{"compound": "Ru₂Al₃", "space_group": "I4/mmm, #139", "system": "Ni on the Ru site (NiRu)", "method": "PBEsol on r2SCAN geometries", "remark": "not checked against measurements", "solution energy of Ni relative to bulk Ni and bulk Ru [eV]": 0.24}
{"compound": "Mo₂C", "space_group": "Pbcn, #60", "system": "Hf on the Mo site (HfMo)", "method": "optB86b-vdW on r2SCAN geometries", "remark": "not checked against measurements", "solution energy of Hf relative to bulk Hf and bulk Mo [eV]": -1.00}
{"compound": "amorphous Y2O3", "system": "one Ar atom, at one cell's lowest site, centred 1.04 Å from the nearest atom of the undisturbed glass, closest contact Ar to O 2.84 Å", "method": "r2SCAN+rVV10", "remark": "not checked against measurements; a learned potential made the glass; bonds of the glass change", "E_sol (vs. free gas, < 0 if bound) [eV]": 0.53, "zero-point energy correction to the solution energy [eV]": 0.03}
{"compound": "Ta₂C", "space_group": "P-3m1, #164", "system": "In on the C site (InC), rich limits from the elemental reference phases or the onset of spontaneous vacancy formation, neglecting secondary compound phases", "method": "optB86b-vdW on r2SCAN geometries", "remark": "not checked against measurements", "In impurity formation energy in the Ta-rich limit, referenced to bulk In [eV]": 7.48, "In impurity formation energy in the C-rich limit, referenced to bulk In [eV]": 9.47}
{"compound": "TiSi", "space_group": "Pnma, #62", "system": "I interstitial (Iᵢ), I at its most stable position, relative to I2 gas", "method": "PBEsol on rescaled r2SCAN geometries", "remark": "not checked against measurements; the lowest interstitial has a host atom off its site, which may take a high barrier to reach; in the undisturbed crystal it would dissolve less, bind to vacancies much more strongly and perhaps move faster; the small cell strains the interstitial, raising its energy", "energy of solution ΔE_sol (ZPE not included) [eV]": 7.38, "solution energy E_sol with r²SCAN ZPE [eV]": 7.40}
{"compound": "W atom inserted into amorphous Ta₃₉Al₁₄N₄₇", "system": "starting positions at the largest voids, after relaxation, mean over sites", "method": "PBEsol on r2SCAN geometries", "remark": "not checked against measurements; a learned potential made the glass", "E_sol (ref. bulk W) [eV]": 2.07}
{"compound": "Mo₃Si", "space_group": "Pm-3n, #223", "system": "Pd on the Mo site (PdMo)", "method": "PBEsol on r2SCAN geometries", "remark": "not checked against measurements", "solution energy of Pd relative to bulk Pd and bulk Mo [eV]": 1.41}
{"compound": "CoSi2", "space_group": "Fm-3m", "system": "interstitial F, most stable site, F taken from HF with release of H2", "method": "RPBE on rescaled r2SCAN geometries", "remark": "not checked against measurements", "energy of solution ΔE_sol (ZPE not included) [eV]": 2.42, "solution energy E_sol with r²SCAN ZPE [eV]": 2.36}
{"compound": "Ta atom inserted into amorphous Ru₅₀Ti₅₀", "system": "starting positions at the largest voids, after relaxation, mean over sites", "method": "PBEsol on r2SCAN geometries", "remark": "not checked against measurements; a learned potential made the glass", "E_sol (ref. bulk Ta) [eV]": 0.60, "solution energy at the transition state of the lowest-barrier hop (bulk Ta reference) [eV]": 1.70}
{"compound": "an extra Zn atom in amorphous La2Si2O7", "system": "charge +2, Fermi level at mid-gap, mean over cells' lowest sites", "method": "HSE06 on r2SCAN geometries", "remark": "not checked against measurements; a learned potential made the glass", "insertion energy relative to an isolated Zn atom [eV]": -1.95}
{"compound": "Ta", "space_group": "Im-3m, #229", "system": "Rh interstitial (Rhᵢ)", "method": "PBEsol on r2SCAN geometries", "remark": "not checked against measurements", "solution energy of Rh relative to bulk Rh [eV]": 3.08}
{"compound": "additional Co atom in BPSG containing three B and two P atoms for every 14 Si atoms", "system": "charge -1, Fermi level at the gap centre, ⟨lowest-energy site⟩ averaged over the simulation cells", "method": "r2SCAN+rVV10 on r2SCAN geometries", "remark": "not checked against measurements; the glass is a bond-switching model", "E_sol (ref. bulk Co) [eV]": 3.04, "insertion energy relative to an isolated Co atom [eV]": -1.86}